Computed values

Q: What does optB88-vdW//rev-vdW-DF2 give for Ta(CH<sub>3</sub>NCH<sub>2</sub>)* dissociation to Ta* + CH<sub>3</sub>NCH<sub>2</sub>* over Si-terminated TaSi<sub>2</sub>(10-12) (remark: this method puts whole depositions too far uphill)?
A: The reaction energy for separately adsorbed reactants and products is 0.75 eV.

Q: What does optB88-vdW//rev-vdW-DF2 give for the reaction TiCp2* + H* → Ti(Cp)* + CpH* on N/Ti-terminated TiN(100) (remark: this method puts whole depositions too far uphill)?
A: The reaction energy for separately adsorbed reactants and products is 0.62 eV.

Task: estimate the optB88-vdW//rev-vdW-DF2 result for the step in which adsorbed CCHCHCHCHC and adsorbed O react to give adsorbed CCHCHCHCC and adsorbed OH on Ir(111) (remark: not checked against measurements).
Answer: reaction energy for separately adsorbed reactants and products 0.59 eV

Q: What does rev-vdW-DF2 give for the fragmentation of the adsorbed Al(acac)I complex into surface-bound AlI and acac species on NiAl(110) terminated by a layer of aluminum and nickel atoms (acac: acetylacetonate) (remark: this method puts whole depositions too far uphill)?
A: The reaction energy for separately adsorbed reactants and products is 1.07 eV.